According to DFT-r2SCAN, neutral V_La in lanthanum rhodium platinum phosphide (La2RhPtP2) (P3m1, No. 156) (54-atom supercell) has a DOS within ~0.4 eV of EF of 0.433 states/eV per atom. According to HSE06+D3(BJ), Mo_W (next to 6 S) in NbW3S6Se2 (Imm2, No. 44) (1 out of 6) has a DOS within ~0.4 eV of EF of 0.192 states/eV per atom. At the DFT-HSE06 level, Co2CuAl3 (P4/mmm) shows a DOS within ~0.4 eV of EF of 0.236 states/eV per atom. At the HSE12 level, strontium aluminum oxide (Sr3AlO) (Pm-3m, No. 221) shows a DOS within ~0.4 eV of EF of 0.548 states/eV per atom, an elastic modulus C11 of 36.24 GPa, an elastic modulus C12 of 46.38 GPa and an elastic modulus C44 of 37.44 GPa. At the DFT (LDA) level, the Ti-Zn-Ga compound Ti5ZnGa2 (C2/m, No. 12) shows a DOS within ~0.4 eV of EF of 0.989 states/eV per atom. At the DFT-r2SCAN level, strontium lanthanum titanium oxide (SrLaTi2O6) (P4/mmm, No. 123) shows a DOS within ~0.4 eV of EF of 0.273 states/eV per atom. At the DFT-PBEsol level, a neutral Ti vacancy in Ti2NbGe2 (P4/mbm) (40-atom cell) shows a DOS within ~0.4 eV of EF of 0.597 states/eV per atom. At the TASK level, the Fe-Co-Pt-Ni compound Fe3CoPtNi5 (Pm, No. 6) shows a DOS within ~0.4 eV of EF of 0.682 states/eV per atom, a spin polarization around the Fermi energy of -60.55 % and a maximum site-projected spin moment of 3.142 μ_B. At the SOGGA level, La_V in V-Pd compound VPd3 (Pm-3m, No. 221) (1 out of 8) shows a DOS within ~0.4 eV of EF of 0.894 states/eV per atom, a spin polarization around the Fermi energy of 69.03 % and a maximum site-projected spin moment of 1.381 μ_B. According to mBEEF, LaYb3S6 (P21/m) has a DOS within ~0.4 eV of EF of 0.000 states/eV per atom. According to DFT (LDA), F_O in yttrium scandium oxide (Y2Sc6O) (Fm-3m, No. 225) (1 out of 4) has a DOS within ~0.4 eV of EF of 1.464 states/eV per atom. According to DFT-PBEsol, Al_In (site 1 of 3) in Pt-In compound Pt3In2 (P6_3/mmc, No. 194) (1 out of 16) (remark: doubtful) has a DOS within ~0.4 eV of EF of 0.215 states/eV per atom.